Computed values

α-cristobalite SiO2(101) with 4.9 single silanols per nm², O atom (in a molecule with no bond to the surface; bonded to C; accepting 2 H bonds from O) of intact adsorbed HCOOH, coverage 0.61 per nm² by r2SCAN+rVV10 -> bond length O-C 1.22 Å, shortest hydrogen-bond length from H to its acceptor (accepted from O) 1.74 Å, height above the adsorbate-free surface's top heavy atom 1.2 Å